{"formula": "VMo", "sg": "Fd-3m", "case": "(221) surface", "xc": "r²SCAN", "electron work function [eV]": 4.19}